{"compound": "InGaZnO₄ in the amorphous state", "system": "Ga atom (bonded to 5 O; 3.30 Å from the defect) at interstitial H (charge -1; as H on metal; nearest metals Zn at 1.7 Å, In at 1.9 Å, Zn at 2.7 Å, In at 2.9 Å and Ga at 3.3 Å)", "method": "DFT-r2SCAN", "remark": "not checked against measurements; a learned potential made the glass; usually not the lowest form at this charge; includes a lasting rearrangement of the glass; without the cell's charged background, about 0.2 eV higher per unit of positive charge; with the core hole its sign may differ", "initial-state Ga 1s binding-energy shift (relative to its element's mean in the defect-free film) [eV]": -0.34, "initial-state Ga 1s binding-energy shift (relative to the same atom without the defect) [eV]": -0.09}